DFT results

Task: estimate the optB88-vdW//rev-vdW-DF2 result for MoO2* → MoO* + O* on Mo(321) precovered with 16.2 Si/nm² (lateral cell area: 1.11 nm²) (remark: the same calculation in rev-vdW-DF2 missed its lab check on clean surfaces' barriers; the surface itself rearranges; the barrier may be far too high, as the path may not begin at the reactant's lowest pose; the saddle has no imaginary mode on a rigid slab).
Answer: energy barrier for the surface reaction from the adsorbed initial state 1.47 eV

Task: estimate the r²SCAN+rVV10//rev-vdW-DF2 result for C2H5(ads) → C2H4(ads) + H(ads) on the Ru(0001) surface (remark: the same calculation in rev-vdW-DF2 missed its lab check).
Answer: energy barrier for the surface reaction from the adsorbed initial state 0.18 eV

Q: What does optB88-vdW//rev-vdW-DF2 give for RhCl(PF3)2(ads) → Rh(PF3)2(ads) + Cl(ads) on the Rh(111) surface (remark: the same calculation in rev-vdW-DF2 missed its lab check; it probably has a faster way to split)?
A: The energy barrier for the surface reaction from the adsorbed initial state is 0.06 eV and the apparent activation energy relative to the gas-phase reactant is -3.34 eV.

Task: estimate the RPBE//rev-vdW-DF2 result for chlorine transfer from adsorbed SiCl2OH to the Si-terminated (10-11) surface of hexagonal MoSi2 to form adsorbed SiClOH.
Answer: energy barrier for the surface reaction from the adsorbed initial state 0.47 eV

Q: What does RPBE//rev-vdW-DF2 give for the splitting of surface-bound NO into adsorbed nitrogen and oxygen atoms on W(110) (remark: the saddle has no imaginary mode on a rigid slab; the saddle is mainly another motion than the bond's breaking)?
A: The energy barrier for the surface reaction from the adsorbed initial state is 0.02 eV.

Q: What does optB88-vdW//rev-vdW-DF2 give for the reaction cyclo[CH(SiI)CHCHCHCH]* → cyclo[CH(Si)CHCHCHCH]* + I* on Ru/Si-terminated CsCl-type RuSi(110) (remark: the same calculation in rev-vdW-DF2 missed its lab check; close to its periodic image, so may depend on the cell's size; the barrier may be far too high, as the path may not begin at the reactant's lowest pose; DFT didn't follow the whole path)?
A: The energy barrier for the surface reaction from the adsorbed initial state is 0.43 eV.

Task: estimate the RPBE//rev-vdW-DF2 result for SiFCH3* → CH3* + SiF* on the Si-terminated C49-TiSi2(021) surface (a < c < b).
Answer: energy barrier for the surface reaction from the adsorbed initial state 1.31 eV

Task: estimate the rev-vdW-DF2 result for the reaction AlH2(Me-amd)* → AlH(Me-amd)* + H* on Ir(111) (Me-amd: N,N'-dimethylacetamidinate) (remark: this method missed its lab check; a bond is so stretched that an adsorbate may be little more than its pieces).
Answer: energy barrier for the surface reaction from the adsorbed initial state 0.10 eV

Q: What does RPBE//rev-vdW-DF2 give for Ta(NH2)I(ads) → TaI(ads) + NH2(ads) on ε-TaN(10-11) (N termination)?
A: The energy barrier for the surface reaction from the adsorbed initial state is 0.68 eV.

Task: estimate the RPBE//rev-vdW-DF2 result for the elementary step SiClF2* → SiClF* + F* on the Si-terminated (011) surface of PtSi (axes b < a < c).
Answer: energy barrier for the surface reaction from the adsorbed initial state 0.94 eV

Task: estimate the optB88-vdW//rev-vdW-DF2 result for the cleavage of one H atom from adsorbed HCHO to form HCO* and H* on the Sc/Si termination of ScSi(010) (axes chosen so that c < a < b) (remark: the same calculation in rev-vdW-DF2 missed its lab check).
Answer: energy barrier for the surface reaction from the adsorbed initial state 0.96 eV and apparent activation energy relative to the gas-phase reactant -1.26 eV

Q: What does r²SCAN+rVV10//rev-vdW-DF2 give for the reaction Al(C2H5)I* → Al(C2H5)* + I* on Al-terminated Al3Ta(110) (remark: the same calculation in rev-vdW-DF2 missed its lab check; the saddle has no imaginary mode on a rigid slab; the top lies below the separated reactants or products)?
A: The energy barrier for the surface reaction from the adsorbed initial state is 0.32 eV.